Simulation summary

fluorine substituting for oxygen in amorphous indium gallium oxide with In:Ga = 1:1, in place of an O atom that had two Ga neighbors at 1.84 and 1.84 Å and one In neighbor at 2.18 Å
functional: HISS
remark: a learned potential made the glass; not checked against measurements; one site in one model; one of its charges may have a lower form; includes a lasting rearrangement of the glass
(+/−) level's depth below the conduction band minimum: -0.41 eV

self-trapped holes (a peroxide at charge +2) in amorphous Ga-Zn oxide (Ga:Zn = 1:1), localized within a few Å of an O site at the valence band maximum, originally coordinated by one Ga (1.85 Å) and two Zn (1.92, 2.04 Å)
functional: hybrid DFT (HSE06)
remark: a learned potential made the glass; not checked against measurements, and a related check on crystals missed; a single hole may be bound too weakly; one site in one model; a lower form of another sort isn't counted
(2+/+) level's depth below the conduction band minimum: 1.35 eV
(+/0) level's depth below the conduction band minimum: 2.78 eV
(2+/+) level relative to the valence band maximum: 1.79 eV
(+/0) level relative to the valence band maximum: 0.36 eV

an O vacancy in amorphous InGaZnO4 of low density (5.24 g/cm³), 168-atom sample no. 2
functional: hybrid DFT (HSE06)
remark: a learned potential made the glass; not checked against measurements; the RPA puts such levels lower in energy
(+2/0) charge transition level below the conduction band minimum, between the most stable site of each charge state: 0.08 eV

N on O's site in amorphous In-Ga oxide (In:Ga = 1:5), mean over sites
functional: DFT (r2SCAN)
remark: a learned potential made the glass; not checked against measurements, and a related check on crystals missed; a single hole may be bound too weakly
(+/0) level's depth below the conduction band minimum: 1.19 eV
(0/−) level's depth below the conduction band minimum: 0.81 eV
(+/0) level relative to the valence band maximum: 0.84 eV
(0/−) level relative to the valence band maximum: 1.22 eV

trigonal Te, substitutional C impurity
functional: DD-RSH-CAM
remark: an unsure finite-size correction; a charge may not be stable; spin-orbit coupling matters here, and is left out; this method missed its lab check
(0/−) level's depth below the conduction band minimum: 0.30 eV
(−/2−) level's depth below the conduction band minimum: 0.18 eV

an O vacancy in amorphous In-Ga oxide (In:Ga = 1:2), 180-atom sample no. 4
functional: HISS
remark: a learned potential made the glass; not checked against measurements
(+2/0) charge transition level below the conduction band minimum, between the most stable site of each charge state: 0.08 eV

interstitial O in amorphous Ga-Zn oxide (Ga:Zn = 1:2), at a site where it rests at charge 0 as a peroxide ion, with O bonded to Zn at 1.96 Å, Ga at 1.98 Å, and O bonded to Ga at 1.89 Å, Zn at 2.08 Å
functional: DD-PBE0
remark: a learned potential made the glass; not checked against measurements, and a related check on crystals missed; one site in one model
(0/2−) level's depth below the conduction band minimum: 2.18 eV
(0/2−) level relative to the valence band maximum: 1.80 eV

Cl on N's site beside Cl on N's site in free-standing monolayer h-BN
functional: hybrid DFT (HSE06)
remark: the same atoms are lower as another defect; the conduction band edge is a weakly bound state; such values missed their lab check
(0/−) level's depth below the conduction band minimum: 0.99 eV